## triclinic La7 N16 O8 Sc1 Ta8 in #1
HSE06 hybrid DFT results
theoretical density: 8.92 g/cm3
signed distance to the hull of all other phases (positive above): 81 meV per atom

## rhombohedral Ga1 O2 Sn1 in #166
r2SCAN meta-GGA results
theoretical density: 6.87 g/cm3
signed distance to the hull of all other phases (positive above): 124 meV per atom
atomisation energy per atom: 4.43 eV/atom
density of states at the Fermi level: 0.10 per eV per atom

## monoclinic Au1 Cl4 Tl1 in #15
r²SCAN+rVV10 results
theoretical density: 5.56 g/cm3
signed distance to the hull of all other phases (positive above): -43 meV per atom
atomisation energy per atom: 2.70 eV/atom

## Th4C3 in R-3m, no spin
r²SCAN+D4 results
theoretical density: 11.10 g/cm3
density of states at the Fermi level: 0.465 per eV per atom

## MnCo3 in Fm-3m
r2SCAN meta-GGA results
theoretical density: 8.36 g/cm3
signed distance to the hull of all other phases (positive above): 18 meV per atom
atomisation energy per atom: 4.45 eV/atom
density of states at the Fermi level: 0.65 per eV per atom

## GdPd in Pm-3m
r2SCAN meta-GGA results
theoretical density: 9.98 g/cm3
signed distance to the hull of all other phases (positive above): 49 meV per atom
atomisation energy per atom: 4.86 eV/atom
density of states at the Fermi level: 0.63 per eV per atom

## orthorhombic Ba1 Hg1 Se2 in #26
r²SCAN+rVV10 results
theoretical density: 6.64 g/cm3
signed distance to the hull of all other phases (positive above): -15 meV per atom
atomisation energy per atom: 3.46 eV/atom

## orthorhombic N2 Sc1 Ti2 in #71
r2SCAN meta-GGA results
theoretical density: 4.54 g/cm3
signed distance to the hull of all other phases (positive above): 49 meV per atom
atomisation energy per atom: 6.29 eV/atom
density of states at the Fermi level: 0.51 per eV per atom

## tetragonal Ge1 S4 Y5 in #87
r²SCAN+rVV10 results
theoretical density: 4.91 g/cm3
signed distance to the hull of all other phases (positive above): 1 meV per atom
atomisation energy per atom: 5.93 eV/atom
density of states at the Fermi level: 0.34 per eV per atom

## La4PtCu3 in Pm
r2SCAN meta-GGA results
theoretical density: 7.82 g/cm3
signed distance to the hull of all other phases (positive above): 21 meV per atom
atomisation energy per atom: 4.58 eV/atom
density of states at the Fermi level: 0.91 per eV per atom

## NaBa17Cr12S36 in C2
HSE06 hybrid DFT results
theoretical density: 4.42 g/cm3
signed distance to the hull of all other phases (positive above): 61 meV per atom

## triclinic Bi3 Nb12 O36 Re1 in #1
r2SCAN meta-GGA results
theoretical density: 6.22 g/cm3
signed distance to the hull of all other phases (positive above): 62 meV per atom
atomisation energy per atom: 6.28 eV/atom

## cubic Mg1 Sc2 Th1 in #225
r2SCAN meta-GGA results
theoretical density: 5.48 g/cm3
signed distance to the hull of all other phases (positive above): 175 meV per atom
atomisation energy per atom: 3.77 eV/atom
density of states at the Fermi level: 1.66 per eV per atom

## Ti2SiC in P63/mmc
DFT (PBEsol) results
theoretical density: 4.48 g/cm3
signed distance to the hull of all other phases (positive above): 15 meV per atom
density of states at the Fermi level: 0.38 per eV per atom

## triclinic Bi3 Nb12 O36 Ru1 in #1
r2SCAN meta-GGA results
theoretical density: 6.04 g/cm3
signed distance to the hull of all other phases (positive above): 56 meV per atom
atomisation energy per atom: 6.25 eV/atom

## orthorhombic Ca$_3$AsN
r²SCAN+rVV10 results
theoretical density: 3.29 g/cm3
signed distance to the hull of all other phases (positive above): -139 meV per atom
atomisation energy per atom: 4.23 eV/atom